DFT results

With PBEsol, we obtain for Nb10CoRh (C2/m, #12) (+3% biaxial strain parallel to (100)) a density of states within about 0.4 eV of the Fermi level of 0.989 states/eV per atom, an energy relative to the unstrained cell of 24.02 meV/atom and a mean in-plane stress, positive in tension of 7.446 GPa. With rVV10, we obtain for HfMoS3Te (P3m1, #156) a volume of 23 Å³/atom. With rev-vdW-DF2, we obtain for antiperovskite Ca3SnO (-4.5% axial strain in the [111] direction) an energy relative to the unstrained cell of 18.21 meV/atom and a uniaxial stress, positive in tension of -5.894 GPa. Calculations on Pb2IrBiO6 (R-3, #148) with optB86b-vdW yield a density of states within about 0.2 eV of the Fermi level of 0.518 states/eV per atom. Calculations on ordered Sn0.75Si0.25O2 (Immm, #71) with PET-OMAD-S (machine-learned potential) yield a lowest optical phonon at the zone centre (negative if imaginary) of 103.6 cm⁻¹, a mean lattice thermal conductivity at 300 K of 16.91 W/(m K) and a mean lattice thermal conductivity at 300 K with a single isotope of each element of 17.44 W/(m K). Calculations on Pb2Sn2CdTe5 (P3m1, #156) with PBEsol yield an energy of formation of -0.3 eV/atom. Calculations on GeAs2 (Pa-3, #205) (at the lattice parameters of SiAs2) with MGGAC yield a density of states within about 0.4 eV of the Fermi level of 0.175 states/eV per atom. Calculations on 1T-VSe2 ([1-100]–[11-20] shear strain: +4.5%) with r²SCAN+D3(BJ) (remark: without LO-TO splitting) yield a top optical phonon of 314 cm-1. With LDA, we obtain for ordered Ga0.4Al0.6P0.6Sb0.4 (R3m, #160) (at the lattice parameters of Ga2Al3P3As2) a density of states within about 0.2 eV of the Fermi level of 0.061 states/eV per atom. With LDA, we obtain for HfTiN2S (I4mm, #107) (-0.5% biaxial strain parallel to (001)) a lowest optical phonon at the zone centre (negative if imaginary) of 58.25 cm⁻¹. With r2SCAN, we obtain for ordered CsBa0.75Sr0.25As0.5Sb0.5 (Fmm2, #42) a mean distance from Ba to its 4 nearest neighbours of 3.378 Å. With rVV10, we obtain for InSc2Hf (P4/mmm, #123) a density of states within about 0.2 eV of the Fermi level of 0.993 states/eV per atom and a mean Fermi velocity of 3.085 10⁵ m/s. With r²SCAN-L, we obtain for In2Ga2NAs3 (Cm) (remark: doubtful: it includes the strain energy of another functional's geometry) an energy of formation of -0.2 eV/atom. Calculations on IrRh2Ga3 (P4/mmm, #123) with PET-OMat-S (machine-learned potential) yield a shear modulus (Hill average) of 56.82 GPa, a Young's modulus (Hill average) of 154.8 GPa, an elastic constant C11 of 251.4 GPa, an elastic constant C12 of 150.8 GPa, an elastic constant C13 of 162.5 GPa and an elastic constant C33 of 232.1 GPa. With PBEsol, we obtain for CdY4Zn2Al (R-3m) an energy of formation of -0.4 eV/atom. With PBEsol, we obtain for K2InBiI6 (R-3, #148) a mean electron mass of 0.23 m_e.